{"formula": "dissociation step *CNH2 → *NH2 + *C on the (10-15) facet of Ru", "xc": "optB88-vdW//rev-vdW-DF2", "remark": "not checked against measurements", "reaction energy for separately adsorbed reactants and products [eV]": -0.61}